First-principles data

* hydroxylated (101) surface of α-cristobalite SiO₂, 4.9 OH nm⁻², all single silanols, reaction O-Co(C5H5)* + HCOOH → O-Co(O2CH)* + CpH (co-reactant's ligand exchange; following O-H* + CoCp2 → O-Co(C5H5)* + CpH; the grafted Co is bonded to one O and one OH of the surface), 1.63 nm² slab cell: transition-state theory on RPBE//r2SCAN+rVV10 (remark: r2SCAN+rVV10 missed its lab check on barriers; a lower path may exist; a spin crossing wasn't calculated; its electronic state is in doubt; the reference surface isn't in its lowest form) log10 of the rate coefficient in s⁻¹ for crossing the barrier out of the adsorbed state at 300 °C 7.2, log10 of the rate coefficient in s⁻¹ for crossing the barrier out of the adsorbed state at 400 °C 8.1
* bare Ge(100)-p(2×2), buckled-dimer reconstruction, reaction MgCp2 → Mg(C5H5)* + C5H5* (dissociative adsorption), 1.28 nm² slab cell: transition-state theory on HSE06-D3(BJ)//r2SCAN+rVV10 (remark: r2SCAN+rVV10 missed its lab check on barriers) log10[k(100 °C)/s⁻¹], starting from an intermediate 6.4, log10[k(200 °C)/s⁻¹], starting from an intermediate 7.9, log10[k(300 °C)/s⁻¹], starting from an intermediate 8.8, log10[k(400 °C)/s⁻¹], starting from an intermediate 9.5
* InN (112̄0) surface, otherwise clean, reaction CH3* → CH2* + H* (decomposition of an adsorbed fragment; the group's H moves to a surface N atom that is three or more bonds from its site, and its C atom bonds to a surface In atom that is two bonds from its site) at two bonded surface atoms (In-CH3 and N-H), 1.40 nm² slab cell: transition-state theory on rev-vdW-DF2//r2SCAN+rVV10 (remark: r2SCAN+rVV10 missed its lab check on barriers) log10 k (k in s⁻¹) at 400 °C 4.3, log10 k (k in s⁻¹) at 550 °C 5.9, log10 k (k in s⁻¹) at 700 °C 7.0
* bare rutile SnO2(110), ligand transfer O* + COF2 → O-COF* + F*, which hands F to a top Sn atom (originally bonded to 5 O), 1.29 nm² cell: transition-state theory on ωB97M-V//r2SCAN+rVV10 (remark: not checked against measurements; a barrierless path may exist; a higher saddle may lie on the way; sensitive to the slab's thickness; the saddle covers only a later part of the step) log10 of the unimolecular rate constant in s⁻¹ at 150 °C, adsorbed state to transition state 2.3, log10 of the unimolecular rate constant in s⁻¹ at 250 °C, adsorbed state to transition state 4.3, log10 of the unimolecular rate constant in s⁻¹ at 350 °C, adsorbed state to transition state 5.6
* hydroxylated m-HfO₂(1̄11) surface with 2.3 nm⁻² terminal and 2.3 nm⁻² bridging OH, reaction O-H* + ZnMe2 → O-ZnMe* + CH4 (first ligand exchange), periodic cell with a 1.31 nm² cross section: transition-state theory on rev-vdW-DF2//r2SCAN+rVV10 (remark: r2SCAN+rVV10 missed its lab check on barriers; the reference surface relaxed to a lower form) common logarithm of the rate coefficient in s⁻¹ for reaction from the adsorbed state at T = 300 °C 7.1, common logarithm of the rate coefficient in s⁻¹ for reaction from the adsorbed state at T = 400 °C 8.1
* β-Si₃N₄(0001) terminated with 6.0 NH₂/nm² and 6.0 NH/nm², etch step (*N)2(*NH)SiF + HF(g) + iPrOH(g) → (*N)2SiF2···*NH2 + CH3(CH(CH3)(OH))(g) (HF adding across the Si-N back bond (to *NH), with iPrOH as the proton's relay), lateral cell area of 1.50 nm²: transition-state theory on rev-vdW-DF2//r2SCAN+rVV10 (remark: r2SCAN+rVV10 missed its lab check on barriers; the products lie above the transition state) log10 of the unimolecular rate constant in s⁻¹ at 25 °C, adsorbed state to transition state -6.4, log10 of the unimolecular rate constant in s⁻¹ at 250 °C, adsorbed state to transition state 1.7, log10 of the unimolecular rate constant in s⁻¹ at 600 °C, adsorbed state to transition state 6.0
* bare (110)-oriented GaP substrate, etch step *GaF2 + F2(g) → *GaF2-F + F (on 1 P), where F is shared with Ga (F2 splitting its F-F bond; once the site has reacted with 2 F2), periodic slab with a lateral area of 1.25 nm²: transition-state theory on rev-vdW-DF2//r2SCAN+rVV10 (remark: not checked against measurements; a barrierless path may exist; a higher saddle may lie on the way; a lower path may exist; a surface atom is also pulled from its site; the molecule first splits at other atoms; the saddle covers only a later part of the step) common logarithm of the barrier-crossing rate coefficient in s⁻¹ from the beginning of the reaction path at 25 °C 4.4, common logarithm of the barrier-crossing rate coefficient in s⁻¹ from the beginning of the reaction path at 250 °C 7.9, common logarithm of the barrier-crossing rate coefficient in s⁻¹ from the beginning of the reaction path at 600 °C 9.8
* unpassivated Si(111)-2×2 surface with silicon adatoms, reaction Ga(C2H5)3(g) → Ga(C2H5)2* + C2H5* (dissociative adsorption; Ga(C2H5)2 goes to the Si rest atom and C2H5 to the Si adatom) at an adatom and the nearest rest atom (bare Si and bare Si), 1.54 nm² slab cell: transition-state theory on r2SCAN+rVV10 (remark: this method missed its lab check on barriers) log10 of the rate coefficient in s⁻¹ for crossing the barrier out of the adsorbed state at 400 °C 11.1, log10 of the rate coefficient in s⁻¹ for crossing the barrier out of the adsorbed state at 600 °C 11.5, log10 of the rate coefficient in s⁻¹ for crossing the barrier out of the adsorbed state at 800 °C 11.7, log10 of the rate coefficient in s⁻¹ for crossing the barrier out of the adsorbed state at 1000 °C 11.9
* −3.0% in-plane-strained GaAs(110) with no spectator adsorbates, reaction CH3* + H* → CH4(g) (recombinative desorption) at two bonded surface atoms (Ga-CH3 and As-H), 1.27 nm² slab cell: transition-state theory on rev-vdW-DF2//r2SCAN+rVV10 (remark: r2SCAN+rVV10 missed its lab check on barriers; a higher saddle may lie on the way) log10 k (k in s⁻¹) at 400 °C 2.8, log10 k (k in s⁻¹) at 550 °C 4.6, log10 k (k in s⁻¹) at 700 °C 5.9
* hydroxylated α-Al₂O₃(0001) surface bearing 15.3 bridging OH per nm², reaction O-H* + SiH3Cl → O-SiH3* + HCl (first ligand exchange), periodic cell with a 1.37 nm² cross section: transition-state theory on HSE06-D3(BJ)//r2SCAN+rVV10 (remark: r2SCAN+rVV10 missed its lab check on barriers) common logarithm of the rate coefficient in s⁻¹ for reaction from the adsorbed state at T = 300 °C 6.1, common logarithm of the rate coefficient in s⁻¹ for reaction from the adsorbed state at T = 400 °C 7.0
* hydroxylated hexagonal La2O3(0001), with 10.0 OH per nm², reaction O-H* + AlMe3 → O-AlMe2* + CH4 (first ligand exchange), 1.20 nm² cell: transition-state theory on HSE06-D3(BJ)//r2SCAN+rVV10 (remark: r2SCAN+rVV10 missed its lab check on barriers) log10 of the rate coefficient in s⁻¹ for crossing the barrier out of the adsorbed state at 100 °C 3.0, log10 of the rate coefficient in s⁻¹ for crossing the barrier out of the adsorbed state at 200 °C 5.0, log10 of the rate coefficient in s⁻¹ for crossing the barrier out of the adsorbed state at 300 °C 6.3, log10 of the rate coefficient in s⁻¹ for crossing the barrier out of the adsorbed state at 400 °C 7.2
* Ta(110) with 7.3 F/nm² on the terrace, etch step *TaF3 + *F → TaF4(g) (the Ta is an adatom, and takes F from the terrace), lateral cell area of 1.23 nm²: transition-state theory on rev-vdW-DF2//r2SCAN+rVV10 (remark: not checked against measurements; its electronic state is in doubt; the products lie above the transition state) log10 of the first-order rate constant for the step from the initial state, in s⁻¹, at 25 °C 7.1, log10 of the first-order rate constant for the step from the initial state, in s⁻¹, at 250 °C 9.4, log10 of the first-order rate constant for the step from the initial state, in s⁻¹, at 600 °C 10.6
* hydroxylated β-Ga2O3(010), with 5.8 terminal OH and 5.8 bridging OH per nm², reaction O-H* + ZrCp(NMe2)3 → O-Zr(C5H5)(NMe2)2* + HNMe2 (first ligand exchange), 1.37 nm² cell: transition-state theory on ωB97M-V//r2SCAN+rVV10 (remark: r2SCAN+rVV10 missed its lab check on barriers; a barrierless path may exist; a lower path may exist) log10 of the rate coefficient in s⁻¹ for crossing the barrier out of the adsorbed state at 100 °C 8.6, log10 of the rate coefficient in s⁻¹ for crossing the barrier out of the adsorbed state at 200 °C 9.3, log10 of the rate coefficient in s⁻¹ for crossing the barrier out of the adsorbed state at 300 °C 9.7, log10 of the rate coefficient in s⁻¹ for crossing the barrier out of the adsorbed state at 400 °C 10.0
* (0001) LaF₃, ligand transfer F* + AlCl(CH3)2 → Cl* + AlF(CH3)2, which hands Cl to a top La atom (originally bonded to 9 F; already with 2 Cl in place of as many F), lateral cell area of 1.33 nm²: transition-state theory on RPBE//r2SCAN+rVV10 (remark: r2SCAN+rVV10 missed its lab check on barriers; a higher saddle may lie on the way; a lower path may exist; the saddle may be that of another motion) log10 of the unimolecular rate constant in s⁻¹ at 150 °C, adsorbed state to transition state 6.9, log10 of the unimolecular rate constant in s⁻¹ at 250 °C, adsorbed state to transition state 8.0, log10 of the unimolecular rate constant in s⁻¹ at 350 °C, adsorbed state to transition state 8.8
* hydrogen-terminated (100) surface of Si₀.₅Ge₀.₅ (2×1 reconstruction, one H per dimer atom), reaction Si-H* + SiCl4 → Si-SiCl3* + HCl (ligand exchange on a hydrogen-ended surface), 1.22 nm² slab cell: transition-state theory on ωB97M-V//r2SCAN+rVV10 (remark: not checked against measurements; one random arrangement of the alloy) log10 of the rate coefficient in s⁻¹ for crossing the barrier out of the adsorbed state at 300 °C -5.5, log10 of the rate coefficient in s⁻¹ for crossing the barrier out of the adsorbed state at 400 °C -2.7
* clean Si(001)-2×1, strained by −3.0% in its plane, reaction In (second layer) + Si (top layer) → In (top layer) + Si (second layer) (direct exchange between the top two layers; the two bonded atoms swap places directly, with no adatom or vacancy to help), 2.22 nm² cell: transition-state theory on HSE06-D3(BJ)//r2SCAN+rVV10 (remark: not checked against measurements; its electronic state is in doubt; the surface rearranged as it relaxed) log10[k(400 °C)/s⁻¹], starting from an intermediate 7.8, log10[k(600 °C)/s⁻¹], starting from an intermediate 9.1, log10[k(800 °C)/s⁻¹], starting from an intermediate 9.9, log10[k(1000 °C)/s⁻¹], starting from an intermediate 10.4
* bare TiN(100) facet, reaction WCl5 → WCl4* + Cl* (dissociative adsorption), 1.16 nm² slab cell: transition-state theory on r2SCAN+rVV10 (remark: this method missed its lab check on barriers; its electronic state is in doubt) log10 of the rate coefficient in s⁻¹ for crossing the barrier out of the adsorbed state at 100 °C 0.3, log10 of the rate coefficient in s⁻¹ for crossing the barrier out of the adsorbed state at 200 °C 2.9, log10 of the rate coefficient in s⁻¹ for crossing the barrier out of the adsorbed state at 300 °C 4.6, log10 of the rate coefficient in s⁻¹ for crossing the barrier out of the adsorbed state at 400 °C 5.9
* InP (110) surface, otherwise clean, reaction In(CH3)2* → InCH3* + CH3* (decomposition of an adsorbed fragment; the group's CH3 moves to a surface In atom that is bonded to its site, and its In atom bonds to a surface In atom that is bonded to its site) at two bonded surface atoms (In-CH3 and P-In(CH3)2), 1.47 nm² slab cell: transition-state theory on ωB97M-V//r2SCAN+rVV10 (remark: r2SCAN+rVV10 missed its lab check on barriers; the surface rearranged as it relaxed; this method's largest rise lies between other states) lg(k/s⁻¹), path start → TS, at 400 °C 8.3, lg(k/s⁻¹), path start → TS, at 550 °C 9.1, lg(k/s⁻¹), path start → TS, at 700 °C 9.7
* uncovered Cu(110) surface, reaction ZnEt2 → ZnEt* + Et* (dissociative adsorption), 1.08 nm² slab cell: transition-state theory on r2SCAN+rVV10 (remark: this method missed its lab check on barriers) log10 of the rate coefficient in s⁻¹ for crossing the barrier out of the adsorbed state at 100 °C 10.8, log10 of the rate coefficient in s⁻¹ for crossing the barrier out of the adsorbed state at 200 °C 11.2, log10 of the rate coefficient in s⁻¹ for crossing the barrier out of the adsorbed state at 300 °C 11.5, log10 of the rate coefficient in s⁻¹ for crossing the barrier out of the adsorbed state at 400 °C 11.7
* amorphous Ta₂O₅ with 4.7 OH groups per square nanometer, reaction O-AlMe(OiPr)* + H2O → O-Al(OH)(OiPr)* + CH4 (co-reactant's ligand exchange; following O-H* + AlMe2(OiPr) → O-AlMe(OiPr)* + CH4; the grafted Al is bonded to one O and one OH of the surface), 1.27 nm² slab cell: transition-state theory on ωB97M-V//r2SCAN+rVV10 (remark: r2SCAN+rVV10 missed its lab check on barriers; one patch of a glass that a learned potential made) log10 of the rate coefficient in s⁻¹ for crossing the barrier out of the adsorbed state at 300 °C 4.2, log10 of the rate coefficient in s⁻¹ for crossing the barrier out of the adsorbed state at 400 °C 5.5
* hydroxylated bixbyite In2O3(111), with 3.4 bridging OH per nm², reaction O-H* + O-In(acac)2* → (O)2In(acac)* + Hacac (later ligand exchange; following O-H* + In(acac)3 → O-In(acac)2* + Hacac; the grafted In is bonded to one O and one OH of the surface), 1.78 nm² cell: transition-state theory on HSE06-D3(BJ)//r2SCAN+rVV10 (remark: r2SCAN+rVV10 missed its lab check on barriers; a higher saddle may lie on the way; may be largely strain; the products lie above the transition state) log10 k (k in s⁻¹) at 100 °C -15.4, log10 k (k in s⁻¹) at 200 °C -9.4, log10 k (k in s⁻¹) at 300 °C -5.5, log10 k (k in s⁻¹) at 400 °C -2.8
* uncovered 4H-SiC(112̄0), etch step CF3I(g) → CF2 (near the surface, with no covalent bond to it) + F (on 1 Si) + I (on 1 C and 1 Si) (CF3I breaking its C-I bond), lateral cell area of 1.07 nm²: transition-state theory on r2SCAN+rVV10 (remark: not checked against measurements) log10 of the unimolecular rate constant in s⁻¹ at 25 °C, adsorbed state to transition state 7.3, log10 of the unimolecular rate constant in s⁻¹ at 250 °C, adsorbed state to transition state 9.4, log10 of the unimolecular rate constant in s⁻¹ at 600 °C, adsorbed state to transition state 10.6
* Nb(110) with 0.8 F per nm² on its terrace, etch step *NbO + *F → NbOF(g) (the Nb is an adatom, and takes F from the terrace), 1.23 nm² cell: transition-state theory on r2SCAN+rVV10 (remark: not checked against measurements; a higher saddle may lie on the way; the products lie above the transition state) log10 k for crossing the barrier at 25 °C (k in s⁻¹) 6.6, log10 k for crossing the barrier at 250 °C (k in s⁻¹) 9.2, log10 k for crossing the barrier at 600 °C (k in s⁻¹) 10.7
* slab of GaN(0001) passivated with NH₂ on ¾ of its uppermost Ga atoms and NH₃ on the remaining ¼, etch step *Ga + *NH2 + HF(g) + HF(g) → *Ga-F + HF(g) + NH3(g) (HF turning NH2 into NH3, with a second HF as the proton's relay), lateral cell area of 1.05 nm²: transition-state theory on HSE06-D3(BJ)//r2SCAN+rVV10 (remark: not checked against measurements; a barrierless path may exist; a higher saddle may lie on the way; the polar slab has an unscreened field; the saddle covers only a later part of the step) log10 of the first-order rate constant for the step from the initial state, in s⁻¹, at 25 °C -12.5, log10 of the first-order rate constant for the step from the initial state, in s⁻¹, at 250 °C -1.8, log10 of the first-order rate constant for the step from the initial state, in s⁻¹, at 600 °C 3.9